DFT results

Compound & Space group & Case & Method & Remark & Result \\
\hline
trigonal Ga2PAs & P3m1, No. 156 & neutral As self-interstitial, calculated in a cell of 36 atoms & PBE & doubtful: the moment doesn't fit the electron count, so bands are partly filled on this k-mesh & total magnetic moment per cell 0.750 Bohr magnetons; largest local magnetic moment (spin contribution) 0.320 Bohr magnetons \\
trigonal Hf2Si3C5 & P3m1, No. 156 & N-for-C substitution (site 5 of 5), site fraction 1/15 & PBEsol & doubtful: the moment doesn't fit the electron count, so bands are partly filled on this k-mesh & total magnetic moment per cell 0.779 Bohr magnetons; largest local magnetic moment (spin contribution) 0.075 Bohr magnetons \\
trigonal AlScN2 & P3m1, No. 156 & neutral N vacancy (next to 3 Al and 1 Sc), calculated in a cell of 36 atoms & PBEsol & - & total magnetic moment per cell 1 Bohr magnetons; largest local magnetic moment (spin contribution) 0.095 Bohr magnetons \\
Cd3Zn3S5Se & P3m1 & neutral Cd vacancy (site 2 of 3), 36-atom cell & PBE+D3 & doubtful: the moment doesn't fit the electron count, so bands are partly filled on this k-mesh & total magnetic moment per cell 0.611 Bohr magnetons; largest local magnetic moment (spin contribution) 0.122 Bohr magnetons \\
tausonite (strontium titanate) & - & neutral Ti vacancy, calculated in a cell of 40 atoms & r²SCAN & doubtful: the moment doesn't fit the electron count, so bands are partly filled on this k-mesh & total magnetic moment per cell 3.333 Bohr magnetons; largest local magnetic moment (spin contribution) 0.404 Bohr magnetons \\
monoclinic GeSi2N4 & Pm, No. 6 & C-for-N substitution (site 4 of 8), with 12.5% carbon & PW91 & - & total magnetic moment per cell 1 Bohr magnetons; largest local magnetic moment (spin contribution) 0.229 Bohr magnetons \\
trigonal WMoS4 & P-3m1, No. 164 & In-for-W substitution, site fraction 1/8 & PBE+D3(BJ) & doubtful & total magnetic moment per cell 0.146 Bohr magnetons; largest local magnetic moment (spin contribution) 0.024 Bohr magnetons \\
LaP3O9 & C2221 & N substituting for O (site 4 of 5), 1 in 18 & AM05 & - & total magnetic moment per cell 1 Bohr magnetons \\
rhombohedral Mg2SSe & R-3m, No. 166 & N-for-S substitution, site fraction 1/8 & PBEsol & doubtful: the moment doesn't fit the electron count, so bands are partly filled on this k-mesh & total magnetic moment per cell 0.556 Bohr magnetons; largest local magnetic moment (spin contribution) 0.104 Bohr magnetons \\
rhombohedral Li4SSe & R-3m, No. 166 & Bi-for-S substitution, site fraction 1/4 & PBE & doubtful & total magnetic moment per cell 0.925 Bohr magnetons; largest local magnetic moment (spin contribution) 0.310 Bohr magnetons \\
orthorhombic Bi2O2BrCl & Imma, No. 74 & Pb-for-Bi substitution (site 2 of 2), site fraction 1/8 & r²SCAN+rVV10 & - & total magnetic moment per cell 1 Bohr magnetons; largest local magnetic moment (spin contribution) 0.184 Bohr magnetons \\
RuOCl2 & - & Fe-for-Ru substitution in a sheet, 11.1% Fe-doped, at an in-plane biaxial strain of -1% & LDA+U & - & total magnetic moment per cell 4.425 Bohr magnetons; largest local magnetic moment (spin contribution) 3.894 Bohr magnetons \\